DFT results

Crystal  Symmetry  System  Theory  Remark  Result
ScIn3AlN5  Imm2  (100) surface, 5.1 Å film  r²SCAN  doubtful: the cell's symmetry or starting geometry may have kept it from a lower structure  z_max − z_min of the slab's atomic positions 3.725 Å
La3IrSn3Ge2  P-62m  (10-10) facet, 13.2 Å thin film  r²SCAN  doubtful: the cells may differ in a second way, such as a distortion that only some of them made, so their differences needn't come from the stated change  z_max − z_min of the slab's atomic positions 11.80 Å
NpH2  Fm-3m  (1 1 1) facet, 5.9 Å thin film  PBEsol  not the ground state  z_max − z_min of the slab's atomic positions 4.708 Å; minimum distance between any two atoms 2.162 Å
K2CdSbH  P21/m  (1 0 0) facet, 14.1 Å thin film  HSE06  -  z_max − z_min of the slab's atomic positions 12.52 Å; minimum distance between any two atoms 1.907 Å
Rb3CrH6  Fm-3m  (1 1 0) facet, 6.2 Å thin film  HSE06  -  z_max − z_min of the slab's atomic positions 4.727 Å; minimum distance between any two atoms 1.721 Å
MgLa2  Cmcm  (001) surface, 8.6 Å film  r²SCAN  doubtful: the cells may differ in a second way, such as a distortion that only some of them made, so their differences needn't come from the stated change  z_max − z_min of the slab's atomic positions 5.890 Å
K2MgH4  I4/mmm  (0 0 1) facet, 20.1 Å thin film  HSE06  -  z_max − z_min of the slab's atomic positions 17.56 Å; minimum distance between any two atoms 1.992 Å
BaHOCl  Pnma  (0 1 0) facet, 9.5 Å thin film  r²SCAN  -  z_max − z_min of the slab's atomic positions 8.476 Å; minimum distance between any two atoms 0.969 Å
FrHPo  Amm2  (0 1 0) facet, 9.4 Å thin film  r²SCAN  -  z_max − z_min of the slab's atomic positions 6.547 Å; minimum distance between any two atoms 0.753 Å
CsAsH  C2/m  (0 1 0) facet, 5.6 Å thin film  HSE06  -  z_max − z_min of the slab's atomic positions 3.921 Å; minimum distance between any two atoms 1.552 Å
Cs2NH5  Cm  (010) surface, 4.4 Å film  HSE06  -  z_max − z_min of the slab's atomic positions 3.320 Å; minimum distance between any two atoms 1.013 Å
Ra2SrPo3  P-3m1  (10-10) surface, 13.1 Å film  PBEsol  doubtful: the cell's symmetry or starting geometry may have kept it from a lower structure  z_max − z_min of the slab's atomic positions 11.44 Å